crystal & space group & system & method & remark & substitution energy [eV] \\
\hline
ZrTaIr$_{2}$ & P4/mmm, tetragonal & gold atom occupying an iridium lattice site (Au$_{\mathrm{Ir}}$), sublattice concentration 1/16 & rMS-RPBEl & doubtful: it includes the strain energy of another functional's geometry & 0.93 \\
Ti$_{3}$TaC & C2/m, monoclinic & silicon atom occupying a carbon lattice site (Si$_{\mathrm{C}}$), sublattice concentration 1/6 & r²SCAN+rVV10 & - & 2.88 \\
YSc6InN8 & C2/m & O substituting for N (next to 4 Sc and 2 Y), 1 in 16 & OFR2 & doubtful: it includes the strain energy of another functional's geometry & -2.80 \\
CaAl4 & I4/mmm & Cd substituting for Ca, 1 in 9 & HSE06 hybrid DFT & - & 2.05 \\
fluorite-type PtAl2 & Fm-3m & Au substituting for Al, 1 in 16 & MACE-MPA-0 (machine-learned potential) & - & 1.44 \\
HfNb2Ti3C6 & C2/m & Si substituting for C (site 2 of 2), 1 in 18 & r2SCAN meta-GGA & - & 3.37 \\
GdTaO4 & P2/c & Sn substituting for Ta, 1 in 4 & HSE06 hybrid DFT & doubtful: it includes the strain energy of another functional's geometry & 7.83 \\
CdGa$_{2}$SnAs$_{4}$ & I-42m, tetragonal & bismuth atom occupying a tin lattice site (Bi$_{\mathrm{Sn}}$), sublattice concentration 1/5 & PET-OMat-S (machine-learned potential) & - & 1.10 \\
Hf$_{2}$Nb$_{2}$WC$_{5}$ & R3m, rhombohedral & nitrogen atom occupying a carbon lattice site (N$_{\mathrm{C}}$) (next to 3 Hf and 3 W), sublattice concentration 1/20 & TM & doubtful: it includes the strain energy of another functional's geometry & -1.19 \\
CaPd6Bi & P4/mmm & Ti substituting for Ca, 1 in 4 & MS-B86bl & doubtful: it includes the strain energy of another functional's geometry & -1.13 \\
Sr$_{2}$GeS$_{4}$ & P2$_{1}$/m, monoclinic & calcium atom occupying a strontium lattice site (Ca$_{\mathrm{Sr}}$) (site 2 of 2), sublattice concentration 1/8 & r2SCAN meta-GGA & - & 0.53 \\
ScRhAu$_{2}$ & I4/mmm, tetragonal & zirconium atom occupying a scandium lattice site (Zr$_{\mathrm{Sc}}$), sublattice concentration 1/9 & r2SCAN meta-GGA & - & -0.07 \\
L21 FeCo$_{2}$Ga & - & lead atom occupying a gallium lattice site (Pb$_{\mathrm{Ga}}$), sublattice concentration 1/8 & r2SCAN meta-GGA & - & 2.52 \\
PdAu$_{2}$Cu$_{4}$Sn$_{5}$ & P3m1, trigonal & manganese atom occupying a copper lattice site (Mn$_{\mathrm{Cu}}$) (site 1 of 4), sublattice concentration 1/12 & SOGGA & doubtful: it includes the strain energy of another functional's geometry & 0.51 \\
Li$_{2}$Tl & Cmcm, orthorhombic & indium atom occupying a thallium lattice site (In$_{\mathrm{Tl}}$), sublattice concentration 1/12 & r2SCAN meta-GGA & - & -0.22 \\
YRh$_{4}$Ga$_{6}$ & P-6m2, hexagonal & gold atom occupying a rhodium lattice site (Au$_{\mathrm{Rh}}$) (10-fold site), sublattice concentration 1/12 & HSE06 hybrid DFT & - & 0.86 \\
RuCu3Al8 & Pm-3m & Pd substituting for Cu, 1 in 6 & rev-vdW-DF2 & doubtful: it includes the strain energy of another functional's geometry & -1.28 \\
Mn5Si3-type Y$_{5}$Si$_{3}$ & - & arsenic atom occupying a silicon lattice site (As$_{\mathrm{Si}}$), sublattice concentration 1/12 & GGA-PBEsol & - & -1.27 \\
La2Ir3AgSb4 & P-4m2 & In substituting for Ir (4-fold site), 1 in 12 & r2SCAN meta-GGA & doubtful & 0.08 \\
dipotassium diselenide & P-62m & rubidium replacing potassium (site 1 of 2), 1 in 18 & HSE06 hybrid DFT & doubtful: it includes the strain energy of another functional's geometry & 0.08 \\
Au$_{4}$AgCu$_{2}$Sn$_{5}$ & P3m1, trigonal & zinc atom occupying a gold lattice site (Zn$_{\mathrm{Au}}$) (site 2 of 4), sublattice concentration 1/12 & r2SCAN meta-GGA & - & 0.46 \\
SrCuO2 & Cmcm & Hf substituting for Cu, 1 in 8 & r²SCAN+D3(BJ) & doubtful: it includes the strain energy of another functional's geometry & -5.02 \\
In$_{3}$NAsSb & Imm2, orthorhombic & aluminum atom occupying an indium lattice site (Al$_{\mathrm{In}}$) (site 1 of 3), sublattice concentration 1/15 & r2SCAN meta-GGA & - & -0.96 \\
Pt$_{5}$GaAs & P4/mmm, tetragonal & tin atom occupying an arsenic lattice site (Sn$_{\mathrm{As}}$), sublattice concentration 1/4 & BEEF-vdW & doubtful: it includes the strain energy of another functional's geometry & 0.01 \\